First-principles data

## monoclinic YbLaH2O4 [Pm], ε_biax = -0.8% in the (100) plane
HSE06 hybrid DFT results
longest center-to-vertex distance in the Yb coordination polyhedron: 2.433 Å
ε_⊥ (normal to the (100) plane): 0.756 %